| Crystal | Space group | System | Theory | Energy difference ΔE with respect to the Cm arrangement having 56% dissimilar-atom pairs [meV atom⁻¹] |
|---|---|---|---|---|
| GaAlSb2 | Cm | Cm chemical order, 39% hetero-pairs | GGA-PBE | -0.718 |